1. CrCo3 in Pm-3m: DFT (PBEsol) volume per atom 10 A^3/atom
2. (100)-oriented Co2 Ni8 Pt1 surface in C2/m, No. 12, 6.1 Å film: PBEsol+DMFT largest paramagnetic-state d-shell local moment at long times 1.794 Bohr magnetons, instantaneous d-shell moment (maximum over sites) 1.938 Bohr magnetons
3. Nb1 Se1 Te1 in R3m, No. 160, free-standing 2D crystal, 2 layers: rVV10 (remark: doubtful) electron work function 5.4 eV
4. N3 Nb1 Ti1 Zr1 in I4mm, No. 107: DFT (r2SCAN) a 3.130 angstrom, unit-cell edge length c 13.35 angstrom
5. (101)-oriented Al4 Ir5 Mo1 surface in P4/mmm, No. 123, 5.7 Å film: hybrid DFT (HSE06) electron work function 4.1 eV
6. Cu5Sn in Cmmm, (100) surface, 3.8 Å film: DFT (r2SCAN) electron work function 4.3 eV
7. (100)-oriented Al1 Au6 Pd2 surface in C2/m, No. 12, 7.0 Å film: hybrid DFT (HSE06) electron work function 4.9 eV
8. (100)-oriented Fe1 Mo1 O6 Sr2 surface in I4/m, No. 87, 11.0 Å film: DFT-LDA total magnetic moment per atom 0.4 μ_B/atom